V_Co-Nb_Co in CaF2-type CoSi₂ (in the lowest form on its migration path) was studied in DFT (r2SCAN) (remark: a rival form or path lies close; not checked against measurements), where its defect relaxation volume equals 10.0 Å³.
Within a collision-limit estimate on PBE0-D3(BJ), the gas-phase reaction BiH → Bi + H (remark: not checked against measurements; spin-orbit coupling is treated only roughly) is found to have a maximum possible log10 k∞ at 200 °C, k∞ in s⁻¹ of -7.6, a maximum possible log10 k∞ at 300 °C, k∞ in s⁻¹ of -3.6 and a maximum possible log10 k∞ at 400 °C, k∞ in s⁻¹ of -0.8.
Within ωB97X-D3(BJ), gaseous PHMe2 (name: dimethylphosphine) is found to have a P–H distance (center to ligand) of 1.417 Å, a P–C distance (center to ligand) of 1.845 Å, a θ_C-P-C of 100 deg and a θ_C-P-H of 97 deg.
Within transition-state theory on ωB97M-V//r²SCAN+rVV10, the reaction O-H* + Hf(MeCp)2Me2 → O-Hf(MeCp)Me2* + MeCpH (Hf(MeCp)2Me2 = dimethylbis(methylcyclopentadienyl)hafnium) at a full inhibitor layer of bis(dimethylamino)dimethylsilane (bound by SiMe2(NMe2)2 + H* → SiC4H12N* + C2H7N; 1.7 per nm²) on non-crystalline HfO₂ with 6.7 surface OH groups per square nanometer (1.19 nm² cell, gas at 10 Pa) (remark: not checked against measurements; a higher saddle may lie on the way; a surface atom is drawn up, over an unknown barrier; an unconfirmed saddle; crowded by its periodic images; one patch of a glass that a learned potential made; with estimated vibrations) is found to have a log k (base 10, k in s⁻¹) for the surface reaction from the adsorbed state at 250 °C of -20.1.
Within ωB97X-D3(BJ), gaseous AsBr2⁺ (singlet, cation of: arsenic dibromide) is found to have a ZPE of 0.054 eV.
AlN (wurtzite), In content 16.7% of cation sites ((0001) film at -2% biaxial strain, one quasi-random Al40In8N48 cell) was studied in DFT (PBEsol) (remark: not checked against measurements), where its √(C_33^D/ρ) equals 9.70 km/s.
Cuᵢ-Al_Si in α-quartz SiO₂ (charge +1, spin 1/2, about C1 symmetry, nucleus: O with 2 Si at 1.63 to 1.64 Å, 2.62 Å from the atom with the most spin) was studied in hybrid DFT (HSE06), where its p-orbital spin population in the atom's PAW sphere equals 0.011 electrons.
an Ir monomer on Ir(111) (unreacted with the surface) was studied in DFT (PBEsol) (remark: the same calculation in r2SCAN+rVV10 missed its lab check), where its binding energy relative to the free atom (positive = bound) equals 6.13 eV.
Oᵢ in α-Al₂O₃ (space group R3̄c) (net spin 0 μB at charge 0 and 1 μB at charge -1) was studied in HISS (remark: one charge is never the lowest (negative U); such barriers missed their lab check, and real ones can be far lower), where its classical hole-capture energy barrier from the crossing of the configuration-coordinate curves, initial charge -1 equals 0.57 eV.
a TaN(001)/a-HfO₂/TaN(001) stack (interface 2) was studied in hybrid DFT (HSE06) (remark: one small model of the interface; this method failed its lab check), where its electron barrier height Φ_B,n at the electrode/oxide interface equals 1.11 eV.
gaseous ZrCl4 (name: zirconium tetrachloride) was studied in binary-encounter-Bethe (BEB) theory on Hartree-Fock orbitals with an ωB97M-V threshold (remark: not checked against measurements; Hartree-Fock's electronic state may differ from DFT's), where its electron-impact TICS at 100 eV equals 14.9 Å², its electron-impact TICS at 200 eV equals 11.7 Å², its electron-impact TICS at 500 eV equals 6.76 Å² and its electron-impact TICS at 1000 eV equals 4.07 Å².
SiH₃Cl/RhSi(011) (MnP-type, Si-terminated, axes b < a < c) was studied in rev-vdW-DF2 (remark: some starts fell apart, so it may be short-lived), where its ΔE_ZPE,ads equals -0.01 eV, its net charge of the adsorbed species by Bader analysis equals -0.01 e, its change in work function due to adsorption of one adsorbate per 1.58 nm² equals 0.29 eV and its highest-frequency harmonic mode of the adsorbate equals 2124 1/cm.
Within DFT (r2SCAN), a Si vacancy with added 2 H near the interface of SiO2 on Si(001) (model 3) (3.4 Å into the Si from interface 1) (remark: one site in one model; a nearby site is lower; a lower state of another sort isn't counted; includes a wider rearrangement of the stack; not checked against measurements) is found to have an E_b relative to 2 free H atoms (positive if bound), at fixed charge q = 0 of 6.00 eV, a binding energy (positive if bound) relative to 2 free H atoms (Fermi level at the VBM of Si) of 6.00 eV and a binding energy (positive if bound) relative to 2 free H atoms (Fermi level at mid-gap of Si) of 6.00 eV.
A C atom (bonded to 3 H and Al, and to In of the surface) of intact adsorbed AlMe3 on bare amorphous InGaZnO4 (coverage 0.86 per nm²) was studied in r²SCAN ΔSCF on r²SCAN+rVV10 geometries (remark: not checked against measurements; one small patch, and a learned potential made the glass; at best metastable, as a reacted form is lower), where its C 1s BE shift from the vapor-phase AlMe3 value for C with bonds to 3 H and Al equals 0.11 eV, its initial-state C 1s binding-energy shift vs. C bound to 3 H and Al in gas-phase trimethylaluminum equals 1.54 eV and its final-state (screening) part of the C 1s shift (relative to C bonded to 3 H and Al in gaseous AlMe3) equals -1.43 eV.
Within scalar-relativistic Hartree-Fock, an isolated neutral Sb–Re atom pair (lowest electronic state found, relative to the separate atoms) (remark: not checked against measurements; lacks spin-orbit coupling, which matters here) is found to have an interatomic potential at 1.1 Å of 200.2 eV, an interatomic potential at 1.2 Å of 133.3 eV, an interatomic potential at 1.3 Å of 90.01 eV, an interatomic potential at 1.4 Å of 61.76 eV, an interatomic potential at 1.5 Å of 41.71 eV and an interatomic potential at 1.6 Å of 28.24 eV.
A Zn atom (neighbours O at 1.90, 2.00 and 2.00 Å; nearest metal Zn at 2.84 Å; 1.88 Å from the defect) at an O vacancy (charge +1; the missing O was bonded to 1 Ga and 3 Zn; nearest metals Zn at 1.7 Å, Zn at 1.9 Å, Zn at 2.2 Å, Zn at 2.9 Å and Ga at 2.9 Å) in amorphous In-Ga-Zn oxide (In:Ga:Zn = 1:3:6) was studied in HSE06 on r²SCAN geometries (remark: not checked against measurements; a learned potential made the glass; the isotropic part lacks core polarization; this form is never the stable one in HSE06), where its isotropic value of the ⁶⁷Zn hyperfine A tensor equals 109 MHz, its principal value of A(⁶⁷Zn) with the smallest magnitude equals 102 MHz, its ⁶⁷Zn hyperfine tensor eigenvalue of second-largest magnitude equals 104 MHz and its ⁶⁷Zn hyperfine principal value (largest in magnitude) equals 121 MHz.
Within LAK on r²SCAN geometries, a Ga atom (neighbours O at 1.82, 1.83 and 1.88 Å; nearest metal Ga at 3.03 Å; 1.87 Å from the defect) with the most spin in its sphere at an O vacancy (charge +1; the missing O was bonded to 2 In and 1 Ga; nearest metals Ga at 1.9 Å, In at 2.1 Å, In at 2.4 Å, Ga at 3.0 Å and Ga at 3.4 Å) in amorphous indium gallium oxide with an atomic In:Ga ratio of 1:2 (remark: a learned potential made the glass; this form is never the stable one in HSE06) is found to have an atomic s spin population ρ_s in the PAW sphere of 0.051 electrons, a p-orbital spin population in the atom's PAW sphere of 0.067 electrons and a d contribution to the atomic spin moment inside the PAW sphere of 0.012 electrons.
Within DFT (r2SCAN), an O atom (bonded to 1 In and 3 Zn; to 1 In and 4 Zn without the defect; 2.61 Å from the defect) at an O vacancy (charge +2; the missing O was bonded to 1 In and 4 Zn; nearest metals Zn at 2.0 Å, Zn at 2.0 Å, In at 2.3 Å, Zn at 2.8 Å and Zn at 2.9 Å) in amorphous indium zinc oxide with an atomic In:Zn ratio of 1:3 (remark: not checked against measurements; a learned potential made the glass; without the cell's charged background, about 0.2 eV higher per unit of positive charge; with the core hole its sign may differ) is found to have an initial-state O 1s core-level shift (CLS) from the mean O binding energy in the defect-free film of 0.04 eV and an O 1s binding energy shift without final-state effects, relative to the same atom in the absence of the defect of -0.05 eV.
Within r²SCAN+rVV10, wurtzite GaN with Mg on 12.5% of the cation sites and Si on 12.5% of the cation sites (stress-free, one quasi-random Ga36Mg6Si6N48 cell) is found to have a calculated density of 5.415 g/cc, an effective polar optical phonon frequency in the plane normal to c of 556 1/cm and an effective polar phonon frequency along c of 536 1/cm.
V_O in a TiN(111)/m-HfO₂(001)/TiN(111) stack (2.1 Å from the electrode's outer plane at interface 1, at a site bonded to 2 Hf + 1 Ti, 6.3×10¹³ per cm²) was studied in DFT (r2SCAN) (remark: one site in one model; not checked against measurements), where its E_form (E_F = electrode Fermi level, μ referenced to molecular O₂) equals 5.99 eV, its E_scav of this O onto an interior N site of the electrode, that N pushed towards or into the interface (negative = favourable) equals 5.92 eV, its energy cost of moving oxygen from this site into an existing nitrogen vacancy in the electrode (negative when favourable) equals 1.15 eV and its energy change on moving this site's O atom to the closer interface (negative if energetically favorable) equals 0.65 eV.
In on Si's site near the interface of HfO2/SiO2 on Si0.75Ge0.25(001) strained to Si (3.0 Å into the Si0.75Ge0.25 from interface 1, the upper (001) face of Si0.75Ge0.25 against SiO2) was studied in HISS (remark: one site in one model; shallow levels aren't counted), where its charge state with minimum formation energy at the Si₀.₇₅Ge₀.₂₅ VBM equals 0.00 e and its stable defect charge state at E_F = E_C of Si₀.₇₅Ge₀.₂₅ equals -1 e.
polar Pca2₁ Hf₀.₅Zr₀.₅O₂ with cation-site fractions of 12.5% Lu and 12.5% Ta (stress-free, one quasi-random Hf12Zr12Lu4Ta4O64 cell, single domain, axis 1 the long one and 3 along the polarization as counted from fluorite) was studied in r²SCAN+rVV10 (remark: not checked against measurements), where its piezoelectric coefficient d33 equals -2.4 pm/V, its piezoelectric coefficient d31 equals -3.4 pm/V, its piezoelectric coefficient d32 equals -2.1 pm/V, its piezoelectric coefficient d15 equals -3.1 pm/V, its piezoelectric coefficient d24 equals 7.7 pm/V and its effective piezoelectric coefficient d33,f of a clamped film along c equals -4.11 pm/V.
Within PBEsol + Landauer transport, C on Si sites of the (101) twin boundary in the C54 polymorph of TiSi₂ (2.49 solute atoms per nm², with a the shortest axis and c the longest) (remark: the same calculation in r2SCAN missed its lab check on pure metals' clean boundaries; may not be converged) is found to have an additional specific resistance due to the solute of 0.262 fΩ m², a specific resistance of 1.23 fΩ m², a mean electron reflection probability of 44.2 % and a G/A (Landauer) of 0.3587 ×10¹⁵ S/m².
a free-standing (111) slab of polar orthorhombic (Pca21) ZrO₂ with 5 cation layers (polar axis c, 1×2 cell, with 1 × (F⁻ added on the positive face and O replaced by F on the negative face) per 92 Å² cell) was studied in r²SCAN+rVV10 (remark: not checked against measurements), where its layer-averaged bond length for cation layer 1 (layer 1 at the positive polar face) equals 2.119 Å, its layer-averaged bond length for cation layer 2 (layer 1 at the positive polar face) equals 2.143 Å, its layer-averaged bond length for cation layer 3 (layer 1 at the positive polar face) equals 2.145 Å, its layer-averaged bond length for cation layer 4 (layer 1 at the positive polar face) equals 2.145 Å and its layer-averaged bond length for cation layer 5 (layer 1 at the positive polar face) equals 2.122 Å.
bare Ag(111) was studied in r²SCAN+rVV10, where its work function φ equals 4.51 eV.
Within r²SCAN molecular dynamics, one impact of a neutral 5 eV Cl atom on bare silicon (100) with p(2×2) dimer buckling (incident along the normal, aimed at a point 0.1 Å from the highest Si atom, on a line that passes 0.10 Å from Si at the top and 1.82 Å from Si 1.4 Å below the top, slab at 0 K, depths below the host's highest atom, negative above it) (remark: one trajectory, not a mean) is found to have an E_k(slab) after 109.2 fs of 2.74 eV, an E_k(slab) after 148.2 fs of 2.07 eV, an E_k(slab) after 205 fs of 2.41 eV, an E_k(slab) after 245.8 fs of 3.17 eV, an E_k(slab) after 269.8 fs of 3.72 eV and an E_k(slab) after 329.8 fs of 3.05 eV.
Pca2₁ Hf₀.₅Zr₀.₅O₂ ((001) film at -2% biaxial strain, one quasi-random Hf16Zr16O64 cell, uniform polarization reversal with oxygen crossing the cation planes, through Pbcm) was studied in DFT (PBEsol) (remark: not checked against measurements), where its ΔE_sw (switching barrier) equals 148.5 meV per formula unit and its switched charge density along c divided by two (P_s) equals 65.7 μC cm⁻².
Within B2GP-PLYP-D3(BJ)//ωB97X-D3(BJ), the gas-phase dissociative ionization e⁻ + GeF4(thf) → GeF4⁺ + THF + 2 e⁻ (thf: tetrahydrofuran) (remark: not checked against measurements) is found to have a reaction threshold energy from thermochemistry at 0 K of 15.55 eV.
Within PBEsol ΔSCF on r²SCAN+rVV10 geometries, a C atom (in C2H5; bonded to 2 H and C, and to 3 Ru of the surface) of reacted GaEt3 (split into C2H5Ga (on Ru) and 2 × C2H5 (on Ru)) on pristine Ru(0001) (coverage 0.99 per nm²) (remark: its lab check passed, but had no case like this; other products may be lower) is found to have a C 1s binding energy (referenced to the Fermi level, calibrated to one measured line) of 284.61 eV.
the transition state for N diffusion into Ni/Si-terminated NiSi(111) (axes b < a < c, 1.3 N atoms/nm², between its most stable site up to 2.15 Å deep and that 2.15 to 4.3 Å deep) was studied in rev-vdW-DF2 (remark: a whole plane shifted sideways, so it may depend on the slab's size), where its N vibrational frequency (lower of two transverse modes, frozen lattice) equals 520 1/cm and its frequency ν of the stiffer of the two N vibrations perpendicular to the diffusion path, host held fixed equals 659 1/cm.
Co_Si in 4H-SiC (in its lowest form at each charge) was studied in DD-r²SCAN (remark: the spin is unsure; not checked against measurements), where its (-1/0) CTL above the VBM equals 1.41 eV, its d(E_T − E_V)/dp, 0/-1 level equals 14 meV/GPa and its pressure coefficient of E_C − ε(0/-1) equals -11 meV/GPa.
Within scalar-relativistic LDA, an isolated neutral Mg–Sb atom pair (lowest electronic state found, relative to the separate atoms) (remark: not checked against measurements) is found to have an interatomic potential at 0.2 Å of 10842.4 eV, an interatomic potential at 0.25 Å of 6675.5 eV, an interatomic potential at 0.3 Å of 4430.8 eV, an interatomic potential at 0.35 Å of 3089.5 eV, an interatomic potential at 0.45 Å of 1576.9 eV and an interatomic potential at 0.5 Å of 1161.2 eV.